Within r2SCAN, a nearest-neighbor Lu_Hf–W_Hf pair in baddeleyite-type hafnium oxide (defect charge of +1) is found to have a Bader charge of one Hf atom 4.4 Å from the defect center of 2.66 e and a Bader charge of one Hf atom 4.5 Å from the defect center of 2.66 e.

Within r2SCAN, vacancy-assisted hafnium migration in tantalum nitride (P-62m) (substitutional on the Ta site, paired with V_Ta) is found to have a Bader atomic charge of hafnium in the transition-state configuration of 2.11 e, a magnetic moment of Hf at the transition state of 0 μ_B, a relaxation volume at the saddle point of 2.0 Å3 and a minimum Hf-N distance at the transition state of 2.15 Å.

A nearest-neighbor V_O–V_O pair in hafnon (hafnium silicate) (defect charge of -2) was studied in r2SCAN (remark: the vacancy's electrons may be shared out unevenly), where its Bader charge of one Hf atom 1.3 Å from the defect center equals 2.02 e, its mean Bader charge per atom for 2 Si atoms lying 2.0 Å from the defect center equals 1.69 e, its mean Bader charge per atom for 2 O atoms lying 2.3 Å from the defect center equals -1.48 e, its Bader charge of one O atom 2.8 Å from the defect center equals -1.45 e, its Bader charge of one Hf atom 2.8 Å from the defect center equals 2.58 e and its Bader charge of one O atom 3.0 Å from the defect center equals -1.46 e.